Al(CH$_3$)$_3$ + SiCl$_2$ → Al(SiCl$_2$CH$_3$)(CH$_3$)$_2$ (insertion, gas phase) was studied in ωB97X-D3(BJ), where its distance in the product between the formerly bonded Al and C atoms equals 3.79 Å, its Mayer bond index for the cleaved Al-C bond in the product equals 0.00, its newly formed Al–Si bond distance in the product equals 2.44 Å, its BO_Mayer(Al–Si) of the new bond in the product equals 0.81, its newly formed Si–C bond distance in the product equals 1.86 Å and its BO_Mayer(Si–C) of the new bond in the product equals 1.15.
Within ωB97X-D3(BJ), a reaction intermediate of Zn(C$_2$H$_5$)$_2$ + Al(CH$_3$)$_3$ → Zn(C$_2$H$_5$)(CH$_3$) + Al(C$_2$H$_5$)(CH$_3$)$_2$ (ligand exchange, gas phase) (singlet, with both the old and the new bonds, off the path) is found to have a r_Al–C (bond formed during the reaction) of 2.12 Å and a Mayer bond order of the Al–C bond formed in the reaction of 0.56.
the product complex (PC) for the ligand exchange Ni(CH$_2$CHCH$_2$)$_2$(g) + AlH$_3$(g) → NiH(CH$_2$CHCH$_2$)(g) + AlH$_2$(CH$_2$CHCH$_2$)(g) (singlet) was studied in ωB97X-D3(BJ), where its r_Al–C (bond formed during the reaction) equals 1.97 Å and its Mayer bond order of the Al–C bond formed in the reaction equals 1.05.
gaseous AlMe(NCO) (name: (isocyanato)(methyl)aluminium) was studied in ωB97X-D3(BJ), where its centre-to-ligand Al–C distance equals 1.961 Å, its d(Al–N) equals 1.794 Å and its θ(C–Al–N) equals 115 degrees.
gaseous AlMe(OSiH3) (name: methyl(siloxo)aluminium) was studied in ωB97X-D3(BJ), where its d(Al–C) equals 1.967 Å, its d(Al–O) equals 1.698 Å and its θ(C–Al–O) equals 116 degrees.
the activated complex through which Al(C$_2$H$_5$)$_3$ and Si$_2$H$_6$ exchange ligands in the gas phase to form AlH(C$_2$H$_5$)$_2$ and CH$_3$CH$_2$SiH$_2$SiH$_3$ (singlet path) was studied in ωB97X-D3(BJ), where its breaking Al–C bond length equals 2.10 Å, its Mayer bond order of the scissile aluminum–carbon bond equals 0.59, its breaking Si–H bond length equals 1.68 Å, its Mayer bond order of the scissile silicon–hydrogen bond equals 0.45, its forming Al–H bond length equals 1.67 Å and its BO_Mayer(Al–H) of the forming bond equals 0.46.
the reactant complex of the gas-phase ligand exchange Rh(C2H4)2Cp + AlCl3 → Rh(C2H4)2Cl + AlCpCl2 (singlet) was studied in ωB97X-D3(BJ), where its r_Al–C (bond formed during the reaction) equals 2.92 Å and its Mayer bond order of the Al–C bond formed in the reaction equals 0.04.
Within ωB97X-D3(BJ), gaseous AlMe(dmae)⁻ (singlet, anion of: (2-dimethylaminoethoxo)(methyl)aluminium) is found to have a centre-to-ligand Al–C distance of 2.066 Å, a d(Al–O) of 1.846 Å, a d(Al–N) of 2.308 Å, a θ(C–Al–N) of 92 degrees, a θ(C–Al–O) of 102 degrees and a θ(N–Al–O) of 80 degrees.
the reactant complex of the gas-phase ligand exchange Pt(CH3)3Cp + AlH3 → PtH(CH3)2Cp + AlH2(CH3) (singlet) was studied in ωB97X-D3(BJ), where its r_Al–C (bond formed during the reaction) equals 3.34 Å and its Mayer bond order of the Al–C bond formed in the reaction equals 0.00.
Within ωB97X-D3(BJ), the gas-phase ligand exchange Al(CH3CH(CH3)O)(CH3)2 + AlCl3 → Al(CH3CH(CH3)O)(CH3)Cl + Al(CH3)Cl2 is found to have an Al–C interatomic distance for the bond that reacts in the first reactant of 1.95 Å, an Al-C Mayer BO (reacting bond, reactant 1) of 1.08, an Al Hirshfeld charge (first reactant) of 0.61 e, a reacting Al-Cl bond distance in reactant 2 of 2.07 Å, a second-reactant Mayer bond order for the Al–Cl bond that undergoes reaction of 1.27 and a Hirshfeld partial charge on the Al atom of the second reactant of 0.54 e.
Within ωB97X-D3(BJ), the transition state of the gas-phase ligand exchange CoCp2 + AlH3 → CoHCp + AlH2Cp (doublet path, step 1 of 2) is found to have a r_Al–C (bond formed during the reaction) of 2.27 Å and a Mayer bond order of the Al–C bond formed in the reaction of 0.47.
Within ωB97X-D3(BJ), the transition state for gas-phase ligand exchange between Rh(CH₂CHCH₂)₃ and AlCl₃ to give Rh(CH₂CHCH₂)₂Cl and Al(CH₂CHCH₂)Cl₂ (spin multiplicity 1, reaction step 1/2) is found to have a r_Al–C (bond formed during the reaction) of 2.05 Å and a Mayer bond order of the Al–C bond formed in the reaction of 0.75.
Within ωB97X-D3(BJ), the transition state of the gas-phase ligand exchange Ru(C2H5)Cp(CO)2 + AlCl3 → RuCpCl(CO)2 + Al(C2H5)Cl2 (singlet path) is found to have a forming Al–C bond length of 1.96 Å and a BO_Mayer(Al–C) of the forming bond of 0.94.
Within ωB97X-D3(BJ), the reactant complex (RC) for the ligand-exchange reaction AlH(CH₃)₂ + AlCl₃ → AlH(CH₃)Cl + Al(CH₃)Cl₂ in the gas phase (multiplicity: singlet) is found to have an Al–C distance (bond broken in the reaction) of 1.94 Å, an Al-C Mayer bond order (bond broken by the reaction) of 1.14, an Al–Cl distance (bond broken in the reaction) of 2.23 Å, an Al-Cl Mayer bond order (bond broken by the reaction) of 0.74, a r_Al–Cl (bond formed during the reaction) of 2.33 Å and a Mayer bond order of the Al–Cl bond formed in the reaction of 0.56.
Within ωB97X-D3(BJ), the transition state of the gas-phase ligand exchange Pt(MeCp)(CH3)3 + AlCl3 → Pt(MeCp)(CH3)2Cl + Al(CH3)Cl2 (singlet path) is found to have a forming Al–C bond length of 1.98 Å and a BO_Mayer(Al–C) of the forming bond of 0.93.
Within ωB97X-D3(BJ), the transition state of the gas-phase ligand exchange Pt(MeCp)(CH3)3 + AlI3 → Pt(MeCp)(CH3)2I + Al(CH3)I2 (singlet path) is found to have a forming Al–C bond length of 1.97 Å and a BO_Mayer(Al–C) of the forming bond of 1.00.
an intermediate of the gas-phase ligand exchange In(CH3)3 + AlH(CH3)2 → InH(CH3)2 + Al(CH3)3 (singlet, with both the old and the new bonds) was studied in ωB97X-D3(BJ), where its r_Al–C (bond formed during the reaction) equals 2.10 Å and its Mayer bond order of the Al–C bond formed in the reaction equals 0.72.
Within ωB97X-D3(BJ), gaseous Al(vinyl)3⁻ (doublet, anion of: trivinylaluminium) is found to have a centre-to-ligand Al–C distance of 1.992 Å and a C–Al–C angle of 113 degrees.
Within PBE0-D3(BJ), gaseous [AlMe2(OAc)]2 is found to have an Al-C bond length (central atom to ligand) of 1.951 Å, an Al-O bond length (central atom to ligand) of 1.843 Å, a partial charge on the central Al from IAO population analysis of 1.22 e, a central-atom Al charge from Bader charge analysis of 2.43 e and a distance between the two central atoms of 4.034 Å.
gaseous AlMe(NMe2)2⁺ (doublet, cation of: bis(dimethylamido)(methyl)aluminium) was studied in ωB97X-D3(BJ), where its centre-to-ligand Al–C distance equals 1.920 Å, its shortest centre–ligand Al–N bond distance equals 1.743 Å, its largest Al–N separation between centre and ligand equals 1.945 Å, its smallest ∠(C–Al–N) equals 113 degrees, its largest C–Al–N bond angle equals 136 degrees and its N–Al–N angle equals 111 degrees.
Within ωB97X-D3(BJ), the transition state of the gas-phase reaction Al(CH3CH(CH3)O)(CH3)2 + Si(OOH)(OSiH3)3 → Al(OOSi(OSiH3)3)(CH3CH(CH3)O)(CH3) + CH4 (singlet path; second reactant: a molecular model of a hydroperoxide; surface modeled: silica) (remark: another of the model's groups binds in the highest saddle, which may lie too low) is found to have a breaking Al–C bond length of 2.12 Å, a Mayer bond order of the scissile aluminum–carbon bond of 0.74, a breaking H–O bond length of 1.24 Å, a Mayer bond order of the scissile hydrogen–oxygen bond of 0.42, a forming Al–O bond length of 2.13 Å and a BO_Mayer(Al–O) of the forming bond of 0.39.
gaseous [AlMe2(OH)]2 was studied in PBE0-D3(BJ), where its Al-C bond length (central atom to ligand) equals 1.954 Å, its Al-O bond length (central atom to ligand) equals 1.864 Å, its partial charge on the central Al from IAO population analysis equals 1.25 e, its central-atom Al charge from Bader charge analysis equals 2.41 e and its distance between the two central atoms equals 2.822 Å.
Within ωB97X-D3(BJ), the transition state of the gas-phase ligand exchange Ru(C2H5)Cp(CO)2 + Al(CH3)2Cl → RuCpCl(CO)2 + Al(C2H5)(CH3)2 (singlet path) is found to have a forming Al–C bond length of 2.04 Å and a BO_Mayer(Al–C) of the forming bond of 0.79.
Within ωB97X-D3(BJ), the TS for the gas-phase reaction of Al(CH$_3$)$_3$ with cyclo[OSiH$_2$OSiH$_2$] to give Al(OSiH$_2$OSiH$_2$CH$_3$)(CH$_3$)$_2$ (singlet path; second reactant: a molecular model of a siloxane ring of two Si; surface modeled: silica) is found to have a breaking Al–C bond length of 2.21 Å, a Mayer bond order of the scissile aluminum–carbon bond of 0.42, a breaking Si–O bond length of 1.91 Å, a Mayer bond order of the scissile silicon–oxygen bond of 0.56, a forming Al–O bond length of 1.79 Å and a BO_Mayer(Al–O) of the forming bond of 0.73.
Within ωB97X-D3(BJ), the transition state of the gas-phase ligand exchange RhCp(CO)2 + AlH3 → RhH(CO)2 + AlH2Cp (singlet path) is found to have a forming Al–C bond length of 2.77 Å and a BO_Mayer(Al–C) of the forming bond of 0.16.
AlH(CH$_3$)$_2$ + SiCl$_2$ → AlH(SiCl$_2$CH$_3$)(CH$_3$) (insertion, gas phase) was studied in ωB97X-D3(BJ), where its distance in the product between the formerly bonded Al and C atoms equals 3.78 Å, its Mayer bond index for the cleaved Al-C bond in the product equals 0.00, its newly formed Al–Si bond distance in the product equals 2.44 Å, its BO_Mayer(Al–Si) of the new bond in the product equals 0.84, its newly formed Si–C bond distance in the product equals 1.86 Å and its BO_Mayer(Si–C) of the new bond in the product equals 1.16.
gaseous AlMe2(hfac) (name: (hexafluoroacetylacetonato)dimethylaluminium) was studied in ωB97X-D3(BJ), where its centre-to-ligand Al–C distance equals 1.944 Å, its centre-to-ligand Al–O distance equals 1.879 Å, its C–Al–C angle equals 126 degrees, its θ(C–Al–O) equals 108 degrees and its O–Al–O angle equals 92 degrees.
the transition state of the gas-phase reaction Al(CH3CH(CH3)O)(CH3)2 + SiH(OSiH3)3 → Al(Si(OSiH3)3)(CH3CH(CH3)O)(CH3) + CH4 (singlet path; second reactant: a molecular model of a hydride; surface modeled: silica) was studied in ωB97X-D3(BJ) (remark: another of the model's groups binds in the highest saddle, which may lie too low), where its breaking Al–C bond length equals 2.15 Å, its Mayer bond order of the scissile aluminum–carbon bond equals 0.64, its breaking H–Si bond length equals 1.87 Å, its Mayer bond order of the scissile hydrogen–silicon bond equals 0.50, its forming Al–Si bond length equals 3.02 Å and its BO_Mayer(Al–Si) of the forming bond equals 0.00.
Within ωB97X-D3(BJ), the reactant complex of the gas-phase ligand exchange Ru(C2H5)Cp(CO)2 + AlI3 → RuCpI(CO)2 + Al(C2H5)I2 (singlet) is found to have a r_Al–C (bond formed during the reaction) of 4.82 Å and a Mayer bond order of the Al–C bond formed in the reaction of 0.00.
Within ωB97X-D3(BJ), the reactant complex of the gas-phase ligand exchange Ru(EtCp)2 + AlH3 → RuH(EtCp) + AlH2(EtCp) (singlet) is found to have a r_Al–C (bond formed during the reaction) of 2.37 Å and a Mayer bond order of the Al–C bond formed in the reaction of 0.34.
Within ωB97X-D3(BJ), gaseous AlMe(NEtMe)⁺ (singlet, cation of: (ethylmethylamido)(methyl)aluminium) is found to have a centre-to-ligand Al–C distance of 1.904 Å, a d(Al–N) of 1.727 Å and a θ(C–Al–N) of 167 degrees.
Within ωB97X-D3(BJ), the gas-phase ligand exchange Al(CH3CH(CH3)O)(CH3)2 + SiH3N(CH3)2 → Al(CH3CH(CH3)O)(N(CH3)2)(CH3) + SiH3CH3 is found to have an Al–C interatomic distance for the bond that reacts in the first reactant of 1.95 Å, an Al-C Mayer BO (reacting bond, reactant 1) of 1.08, an Al Hirshfeld charge (first reactant) of 0.61 e, a reacting Si-N bond distance in reactant 2 of 1.72 Å, a second-reactant Mayer bond order for the Si–N bond that undergoes reaction of 1.11 and a Hirshfeld partial charge on the Si atom of the second reactant of 0.34 e.